Calculated properties

Ti$_2$CN (I4$_1$/amd), interstitial F atom, F kicks out one N and occupies its site, HF and H$_2$ partial pressures of 1 bar each, neglecting compound formation by r²SCAN+rVV10 on rescaled r²SCAN geometries (remark: not checked against measurements; the lowest interstitial has a host atom off its site, which may take a high barrier to reach; in the undisturbed crystal it would dissolve less, bind to vacancies much more strongly and perhaps move faster) -> common logarithm of the equilibrium F-to-host atom ratio in solid solution at 100 °C -56.1, common logarithm of the equilibrium F-to-host atom ratio in solid solution at 400 °C -33.0, common logarithm of the equilibrium F-to-host atom ratio in solid solution at 800 °C -22.2
Pd (Fm$\bar{3}$m), vacancy-trapped fluorine, vacancies in thermal equilibrium, HF and H$_2$ partial pressures of 1 bar each, neglecting compound formation by r²SCAN+rVV10 on rescaled r²SCAN geometries (remark: not checked against measurements; run without spin, though r2SCAN would give the crystal moments) -> common logarithm of the equilibrium F-to-host atom ratio in solid solution at 100 °C -37.5, common logarithm of the equilibrium F-to-host atom ratio in solid solution at 400 °C -21.8, common logarithm of the equilibrium F-to-host atom ratio in solid solution at 800 °C -14.4
RuO$_2$ (P4$_2$/mnm), interstitial F atom, HF and H$_2$ partial pressures of 1 bar each, compound formation neglected by RPBE on rescaled r²SCAN geometries (remark: not checked against measurements; run without spin, though r2SCAN would give the crystal moments) -> common logarithm of the equilibrium F-to-host atom ratio in solid solution at 100 °C -70.4, common logarithm of the equilibrium F-to-host atom ratio in solid solution at 400 °C -40.9, common logarithm of the equilibrium F-to-host atom ratio in solid solution at 800 °C -27.1